First-principles data

an O vacancy with 2 N in place of 2 O beside it near the interface of monoclinic HfO2(001) on amorphous SiO2 (0.2 Å from interface 1 in m-HfO$_{2}$) was studied in TASK (remark: one site in one model; a metastable level in HSE06; the defect moves or rebonds away from this site; includes a wider rearrangement of the stack; the same calculation in HSE06 missed its lab check), where its transition level above valence band of monoclinic HfO2 (+1/0) equals 1.83 eV, its transition level above valence band of monoclinic HfO2 (0/-1) equals 4.96 eV and its transition level above valence band of monoclinic HfO2 (-1/-2) equals 3.82 eV.